Computed values

## m-hafnium oxide, H_i–Ti_Hf, energetically preferred configuration in each charge state
DD-r2SCAN results
remark: not checked against measurements
relaxation volume ΔV_rel of the 0 charge state: -2.1 Å³

## silicon, Te_Si, energetically preferred configuration in each charge state
r²SCAN results
ΔV_rel (q = +2, EF = EV): 14.0 Å³
relaxation volume in charge state +2 with the Fermi level at the conduction band minimum: 8.3 Å³
∂E^f/∂ε_biax, (001) plane, tensile ε > 0, q = +2, EF = VBM: -107 meV/%
strain derivative of the defect formation energy under uniaxial tension along [110], charge state +2, Fermi level at the VBM: -50 meV/%

## L12 scandium trialuminide, Mn_Al
GGA-PBEsol results
remark: not checked against measurements
defect relaxation volume: -2.3 Å³
local magnetic moment on the solute atom: 2.6 μ_B
ΔM_tot (defective minus pristine cell): 2.4 μ_B
minimum dE_f/dε over defect orientations for biaxial tensile strain in the (001) plane: 18 meV/%
max. slope of formation energy vs. (001) in-plane biaxial tensile strain across orientational variants of the defect: 24 meV/%
strain derivative of the defect formation energy for uniaxial stress along [100] (tensile strain positive), minimum over defect orientations: 5 meV/%

## cubic Y2O3 in Ia-3, Ni on Y's site, in its lowest form at each charge
HSEsol results
remark: not checked against measurements
ΔV_rel (q = -1, EF = EV): -7.3 Å³
relaxation volume in charge state -1 with the Fermi level at the conduction band minimum: -11.6 Å³

## titanium nitride, Ru_Ti
RPBE results
remark: not checked against measurements
defect relaxation volume: 0.8 Å³
formation energy sensitivity to equibiaxial tensile strain in the (001) plane, ∂E_form/∂ε: -19 meV/%
dE_f/dε (uniaxial stress ∥ [100], tensile ε > 0): -8 meV/%

## gallium arsenide, Sn_i, in the lowest-energy configuration along its migration path
r²SCAN results
remark: a rival form or path lies close; this method missed its lab check
ΔV_rel (q = +2, EF = EV): 34.5 Å³
relaxation volume in charge state +2 with the Fermi level at the conduction band minimum: 70.0 Å³

## iridium, Ru_Ir
r²SCAN results
remark: the same calculation in PBEsol missed its lab check
defect relaxation volume: -0.7 Å³
formation energy sensitivity to equibiaxial tensile strain in the (111) plane, ∂E_form/∂ε: 26 meV/%
dE_f/dε (uniaxial stress ∥ [100], tensile ε > 0): 8 meV/%

## C in Fd-3m, interstitial Mn, in the lowest form on its migration path
GGA-PBEsol results
remark: the same calculation in r2SCAN missed its lab check
ΔV_rel (q = +1, EF = EV): 15.3 Å³
relaxation volume in charge state +1 with the Fermi level at the conduction band minimum: 16.1 Å³

## α-quartz silica, Ga_Si, energetically preferred configuration in each charge state
HSEsol results
remark: not checked against measurements
ΔV_rel (q = +1, EF = EV): 6.5 Å³
relaxation volume in charge state +1 with the Fermi level at the conduction band minimum: 23.2 Å³

## BN in F-43m, interstitial F, in the lowest form on its migration path
HSE06 results
remark: depends on the cell's size; not checked against measurements
ΔV_rel (q = -1, EF = EV): 11.6 Å³
relaxation volume in charge state -1 with the Fermi level at the conduction band minimum: 11.1 Å³

## zinc oxide, Al_Zn, energetically preferred configuration in each charge state
HSE06 results
remark: not checked against measurements
ΔV_rel (q = +1, EF = EV): -2.3 Å³
relaxation volume in charge state +1 with the Fermi level at the conduction band minimum: 0.3 Å³
∂E^f/∂ε_biax, (001) plane, tensile ε > 0, q = +1, EF = VBM: 9 meV/%
strain derivative of the defect formation energy under uniaxial tension along [100], charge state +1, Fermi level at the VBM: 2 meV/%

## ordered Hf0.5Zr0.5O2 in Pc, No. 7, Cu_Hf, ordered alloy, lowest-energy configuration for each charge state
HSE06 results
remark: not checked against measurements
ΔV_rel (q = -1, EF = EV): -1.2 Å³
relaxation volume in charge state -1 with the Fermi level at the conduction band minimum: -3.0 Å³

## aluminum in Fm-3m, No. 225, Y replacing Al at the coherent twin interface with (111) twin plane
r2SCAN (VASP) results
relaxation volume far from the fault: 18.1 Å³

## alpha-alumina in R-3c, No. 167, O_i–Cl_O, energetically preferred configuration in each charge state
HSE06 results
remark: not checked against measurements
ΔV_rel (q = -1, EF = EV): 21.5 Å³
relaxation volume in charge state -1 with the Fermi level at the conduction band minimum: 13.3 Å³
∂E^f/∂ε_biax, (001) plane, tensile ε > 0, q = -1, EF = VBM: -672 meV/%
minimum ∂E_form/∂ε over orientations, uniaxial tension along [100] with lateral relaxation, charge state -1, Fermi level at Ev: -241 meV/%
strain coefficient of the formation energy (tension positive) for uniaxial loading along [100] with free lateral relaxation, most positive over orientations, charge -1, Fermi level at EV: -229 meV/%

## disilicon dinitride oxide in Cmc21, No. 36, V_O, energetically preferred configuration in each charge state
DD-r2SCAN results
remark: not checked against measurements
relaxation volume ΔV_rel of the 0 charge state: -9.2 Å³
rate of change of formation energy with (001) in-plane biaxial tensile strain at charge 0: 235 meV/%
slope of defect formation energy vs. axial tensile strain, uniaxial stress in the [100] direction, q = 0: 168 meV/%

## IrAl in Pm-3m, No. 221, Cl diffusing interstitially, Cl surrounded by 4 Al and 2 Ir at the rate-determining saddle point for three-dimensional diffusion
r²SCAN results
remark: the real crystal is probably full of vacancies, unlike this ideal one; rough, from a coarse k-mesh
defect relaxation volume: 27.5 Å³

## IGZO in P2/m, No. 10, N_O–Al_Ga, cation-ordered structure, lowest-energy configuration for each charge state
r²SCAN results
remark: not checked against measurements
ΔV_rel (q = +2, EF = EV): 9.7 Å³
relaxation volume in charge state +2 with the Fermi level at the conduction band minimum: 16.0 Å³

## zinc-blende SiGe in F-43m, interstitial Cu, an ordered alloy, in its lowest form at each charge
HSE06 results
remark: not checked against measurements
relaxation volume ΔV_rel of the 0 charge state: 7.4 Å³
rate of change of formation energy with (001) in-plane biaxial tensile strain at charge 0: -51 meV/%
slope of defect formation energy vs. axial tensile strain, uniaxial stress in the [110] direction, q = 0: -24 meV/%

## MgO in Fm-3m, interstitial P, in the lowest form on its migration path
GGA-PBEsol results
remark: a rival form or path lies close; not checked against measurements
ΔV_rel (q = +3, EF = EV): 32.0 Å³
relaxation volume in charge state +3 with the Fermi level at the conduction band minimum: 61.3 Å³

## beta-silicon nitride in P63/m, No. 176, Se_N, energetically preferred configuration in each charge state
r²SCAN results
remark: a doubtful state; not checked against measurements
ΔV_rel (q = -1, EF = EV): 13.4 Å³
relaxation volume in charge state -1 with the Fermi level at the conduction band minimum: 11.1 Å³
∂E^f/∂ε_biax, (001) plane, tensile ε > 0, q = -1, EF = VBM: -481 meV/%
minimum ∂E_form/∂ε over orientations, uniaxial tension along [100] with lateral relaxation, charge state -1, Fermi level at Ev: -205 meV/%
strain coefficient of the formation energy (tension positive) for uniaxial loading along [100] with free lateral relaxation, most positive over orientations, charge -1, Fermi level at EV: -81 meV/%

## beta-gallium oxide, Mn_Ga, energetically preferred configuration in each charge state
DD-r2SCAN results
remark: not checked against measurements
ΔV_rel (q = -1, EF = EV): 7.2 Å³
relaxation volume in charge state -1 with the Fermi level at the conduction band minimum: 0.0 Å³

## gallium nitride, H_i–B_Ga, energetically preferred configuration in each charge state
HSE06 results
remark: not checked against measurements
ΔV_rel (q = +1, EF = EV): -4.6 Å³
relaxation volume in charge state +1 with the Fermi level at the conduction band minimum: 1.5 Å³
∂E^f/∂ε_biax, (001) plane, tensile ε > 0, q = +1, EF = VBM: 8 meV/%
minimum ∂E_form/∂ε over orientations, uniaxial tension along [100] with lateral relaxation, charge state +1, Fermi level at Ev: -40 meV/%
strain coefficient of the formation energy (tension positive) for uniaxial loading along [100] with free lateral relaxation, most positive over orientations, charge +1, Fermi level at EV: 88 meV/%

## theta-copper dialuminide in I4/mcm, No. 140, Ta_Al
RPBE results
remark: not checked against measurements
defect relaxation volume: -0.2 Å³
formation energy sensitivity to equibiaxial tensile strain in the (001) plane, ∂E_form/∂ε: 0 meV/%
dE_f/dε (uniaxial stress ∥ [100], tensile ε > 0): 0 meV/%

## rhodium in Fm-3m, No. 225, Ni_Rh
r²SCAN results
remark: it's magnetic in only some functionals
relaxation volume V_rel calculated with a supercell of 216 lattice sites: -2.5 Å³
separation between the defect atom and its nearest Rh neighbour: 2.67 Å
Bader charge of the Ni defect atom: 0.26 e
local magnetic moment of the Ni defect atom, positive when parallel to the cell's total moment: 0.82 μ_B